Calculations on a free-standing (-111) slab of monoclinic (P21/c) ZrO2 with 6 cation layers (bare, doped with 1 N for O and 1 F for O per 44 Å² cell, dopants in the outermost cation layer) with r2SCAN on r2SCAN+rVV10 geometries (remark: the same calculation in r2SCAN+rVV10 missed its lab check) yield a segregation energy from the film's middle (negative if favorable) of -0.684 eV per N.